Calculated properties

## Sr2AmZrO6 (P4/mmm)
r2SCAN results
enthalpy of formation: -3.2 eV atom⁻¹